crystal  space group  method  modulus of rigidity (Hill average) [GPa]  Young's modulus (Voigt–Reuss–Hill average) [GPa]  isotropic Poisson ratio (VRH)  speed of sound (longitudinal, polycrystalline) [km/s]  shear sound speed (polycrystalline) [km/s]  Θ$_D$ (elastic) [K]
FePt$_2$Pd$_2$Ni$_3$  P2/m  MACE-MPA-0 (machine-learned potential)  81.84  215.9  0.319  4.930  2.541  354.2